First-principles data

crystal	symmetry	system	measured	functional	remark	result
AlGaO₃	#148	at a pressure of 8 GPa	-	DFT (PBE)	-	mean atomic volume 9.1 Å^3/atom
Mn₃Y₂Na₂O₁₀	#139	-	-	r2SCAN meta-GGA	-	magnetic moment 0.53 μB per atom
Na2Ca6BiSbO12	R-3	on the lattice of Na2Sr6BiSbO12	-	PBE+D3	-	computed direct gap Eg,dir 1.703 eV
In₄AuAg₃N₄I₄	#5	+2.4% uniaxial strain parallel to [010]	-	DFT (PBEsol)	doubtful: so small a gap may close between the k-points	computed energy band gap 0.02 eV
Pb2HfTiO6	P4mm	-	-	DFT (PBEsol)	-	directionally averaged hole effective mass (harmonic mean) 0.520 m_e; relative total energy (Pmm2 phase taken as zero) -7.35 meV atom⁻¹
InAl5N6	Cm	-	-	vdW-DF-cx	-	electron band mass 0.32 m_e
RbO3Cl	R3m	-	-	HSE06@PBE	-	computed direct gap Eg,dir 7.051 eV
rutile-type manganese(II) fluoride	-	-	ordered moment = 5 μB (rutile, for Mn), shear modulus = 29.99 GPa (rutile, 293 K, Hill average of single-crystal constants, pulse ultrasonic), Poisson's ratio = 0.343 (rutile, 298 K, Hill average from single-crystal elastic constants, resonance), longitudinal speed of sound = 5.71 km/s (rutile, polycrystal)	DFT (PBE)	-	largest single-site spin moment (m_max) 4.377 μ_B; arithmetic mean of the Voigt and Reuss shear moduli 27.69 GPa; aggregate Young's modulus Y (VRH) 74.98 GPa; polycrystalline Poisson's ratio ν (Hill average) 0.354; longitudinal acoustic velocity (polycrystalline average) 5.669 km s⁻¹